Calculated properties

LaRh2ZnIn2 intermetallic [Cccm]; PET-OMat-S (machine-learned potential) (remark: doubtful: the cell and its end members may not have kept one structure); mixing enthalpy with respect to P6/mmm LaRh2Zn3 and P6/mmm LaRh2In3 12.37 meV per atom